Simulation summary

2H-molybdenum(IV) sulfide, pair made of a Se-for-S substitution and an O-for-S substitution, 2H polytype, at the measured lattice, charge 0, C1 symmetry, local vibrational mode: the 3rd highest of 4 by RPBE (remark: may lie within the host's longitudinal optical band) → vibrational frequency in the harmonic approximation 467 cm⁻¹
baddeleyite (zirconium oxide), pair made of a C-for-O substitution and an Al-for-Zr substitution, charge +2, at a 3-fold site of O, C1 symmetry, local vibrational mode: the highest of 2, mainly a stretch of O-C by PBEsol at r2SCAN's lattice (remark: its lab check passed, but had no case like this) → vibrational frequency in the harmonic approximation 1192 cm⁻¹
α-cristobalite SiO$_2$(101) surface with 4.9 single silanol groups per nm², band of the N-N stretch of NH2 bonded to N and Ru (mixed with the wag of NH2 bonded to N and Ru; one mode per cell) at the reacting site after the step O-Ru(EtCp)* + N2H4 → O-Ru(NHNH2)* + EtCpH (earlier: Ru(EtCp)(dmpd) binds at O-H and loses dmpd as Hdmpd; dmpd = 2,4-dimethylpentadienyl), 1.6 nm² cell by DFT (PBEsol) (remark: such values missed their lab check in r2SCAN+rVV10; the product may have lower forms) → vibrational frequency in the harmonic approximation 942 cm⁻¹
gallium(III) arsenide, pair made of an O-for-As substitution and an O-for-As substitution, charge +2, C2v symmetry, local vibrational mode: the 2nd highest of 6, shared by the defect's O and O by PBEsol at r2SCAN's lattice → harmonic vibrational frequency (64-site supercell, single k-point) 389 cm⁻¹
Ru(0001) with no preadsorbed species, band of the antisymmetric deformation of CH3 bonded to N (the higher in wavenumber of 2 such; one mode per cell) at the reacting site after the step NMe2* → MeN=CH2* + H* (earlier: NMe2 is adsorbed alone), 1.0 nm² cell by rev-vdW-DF2 (remark: such values missed their lab check in r2SCAN+rVV10; the product may have lower forms) → vibrational frequency in the harmonic approximation 1418 cm⁻¹
rutile stannic oxide (space group P4$_2$/mnm), pair made of a Ta-for-Sn substitution and a N-for-O substitution, charge 0, Cs symmetry, local vibrational mode: the only one by PBEsol at r2SCAN's lattice (remark: its lab check passed, but had no case like this) → vibrational frequency in the harmonic approximation 883 cm⁻¹
wurtzite GaN (space group P63mc), Mn on Ga's site next to interstitial Be, charge +1, Cs symmetry, local vibrational mode: the 3rd highest of 7, mostly of atoms other than the defect's Be, in a phonon gap by PBEsol at r2SCAN's lattice (remark: its lab check passed, but had no case like this) → vibrational frequency in the harmonic approximation 490 cm⁻¹
aminated monoclinic HfO2(001), with 3.8 bridging NH2 and 3.8 bridging OH per nm², band of the scissor of NH2 bonded to two Hf (2 modes per cell) at the reacting site before the step N-H* + MoO2Cl2 → N-MoO2Cl* + HCl, 1.1 nm² cell by rev-vdW-DF2 (remark: such values missed their lab check in r2SCAN+rVV10) → harmonic freq. (intensity-weighted avg.) 1519 cm⁻¹
Si(100)-(2×1), with one H on each dimer atom, band of the wag of H bonded to Ru and Si (one mode per cell) at the reacting site after the step Si-H* + Ru(EtCp)(dmpd) → Si-Ru(EtCp)* + Hdmpd (dmpd = 2,4-dimethylpentadienyl), 1.2 nm² cell by DFT (PBEsol) (remark: the product may have lower forms) → vibrational frequency in the harmonic approximation 515 cm⁻¹
(10-10) face of beta-Si$_3$N$_4$ carrying 4.5 NH$_2$ sites and 4.5 NH sites per nm², band of the N-H stretch of weakly hydrogen-bonded NH bonded to two Si (3 modes per cell) at the reacting site after the step N-H* + HfCl4 → N-HfCl3* + HCl, 1.3 nm² cell by rev-vdW-DF2 (remark: such values missed their lab check in r2SCAN+rVV10; the product may have lower forms) → harmonic freq. (intensity-weighted avg.) 3379 cm⁻¹
bare Ge(100), with buckled dimers (p(2×2)), gain peak (mostly the symmetric C-H stretch of CH3 bonded to N; the lower in wavenumber of 2 such) in the infrared difference spectrum (after less before, reacting groups only, field normal to the surface, 20 cm-1 line width) of the step Hf(NEtMe)4 → Hf(NEtMe)3* + NEtMe*, 1.3 nm² cell by r2SCAN+rVV10 (remark: the product may have lower forms) → vibrational frequency in the harmonic approximation 2935 cm⁻¹
zinc(II) oxide, pair made of a Si-for-Zn substitution and an Ag-for-Zn substitution, charge +2, C1 symmetry, local vibrational mode: the highest of 4, mainly a stretch of O-Si by PBEsol at r2SCAN's lattice (remark: its lab check passed, but had no case like this) → vibrational frequency in the harmonic approximation 865 cm⁻¹